Computed values

compound & space group & method & Im ε_inter at ħω = 3 eV & Im ε_inter at ħω = 5 eV \\
\hline
CrRuPt2 & P4/mmm & DFT (r2SCAN) & 25 & 6.3 \\
Ag2Zn3Al2 & C2/m, no. 12 & DFT (r2SCAN) & 11 & 2.6 \\